Q: What does transition-state theory on r²SCAN+rVV10 give for one N2 molecule in SiBCN (amorphous, 8 at% H, model formula Si28B24N54C8H10) (bottleneck site of one cell, centred 1.91 Å from the nearest atom of the original gas-free glass, encircled by 8 Si, 3 B and 11 N ring atoms, nearest contact nitrogen to hydrogen at 2.21 Å) (remark: not checked against measurements; the glass is a bond-switching model; for the intact gas, which may also react with the glass; uncertain by an order of magnitude or more; a real film may be far more permeable)?
A: The log10 of the permeability in mol/(m s Pa) (that cell's, dilute gas, 25 °C) is -36.2, the log10 of the permeability in mol/(m s Pa) (that cell's, dilute gas, 200 °C) is -28.4 and the log10 of the permeability in mol/(m s Pa) (that cell's, dilute gas, 400 °C) is -24.5.

Q: What does transition-state theory on r²SCAN+rVV10 give for one CH4 molecule in porous organosilicate glass (SiCOH) with a CH3:Si ratio of 2:3 (Si27C18O45H54 model) (remark: not checked against measurements; the glass is a bond-switching model; uncertain by an order of magnitude or more; a real film may be far more permeable; in some cells a lower path may be missing, or the top is approximate, as no saddle converged, or one of the path's saddles is unconfirmed, so the barrier may be too low, or the gas only turns or shifts at the saddle, or what the saddle joins is unconfirmed)?
A: The log10 of the permeability in mol/(m s Pa) (dilute gas, 25 °C, median over 5 cells) is -12.0, the log10 of the permeability in mol/(m s Pa) (dilute gas, 200 °C, median over 5 cells) is -12.3 and the log10 of the permeability in mol/(m s Pa) (dilute gas, 400 °C, median over 5 cells) is -12.3.

Q: What does transition-state theory on r²SCAN+rVV10 give for one He atom in hydrogenated amorphous silicon carbonitride (SiCN:H) with 39% H (modelled as Si36N22C28H54) (remark: not checked against measurements; the glass is a bond-switching model; uncertain by an order of magnitude or more; a real film may be far more permeable)?
A: The log10 of the permeability in mol/(m s Pa) (dilute gas, 25 °C, median over 5 cells) is -15.3, the log10 of the permeability in mol/(m s Pa) (dilute gas, 200 °C, median over 5 cells) is -14.4 and the log10 of the permeability in mol/(m s Pa) (dilute gas, 400 °C, median over 5 cells) is -13.9.

Task: estimate the transition-state theory on PBE0-D3(BJ) on r²SCAN+rVV10 geometries result for one H2O molecule in phosphosilicate glass with one P to eight Si (modelled as Si32P4O74) (remark: not checked against measurements; the glass is a bond-switching model; uncertain by an order of magnitude or more; a real film may be far more permeable; in some cells a lower path may be missing, or one of the path's saddles is unconfirmed, so the barrier may be too low).
Answer: log10 of the permeability in mol/(m s Pa) (dilute gas, 200 °C, median over 5 cells) -18.9, log10 of the permeability in mol/(m s Pa) (dilute gas, 400 °C, median over 5 cells) -17.9 and log10 of the permeability in mol/(m s Pa) (dilute gas, 900 °C, median over 5 cells) -16.6